Computed values

PBE+D3(BJ) predicts that a nanosheet of 3R-MoS<sub>2</sub> (1 layer) has an effective mass of electrons of 0.48 m0.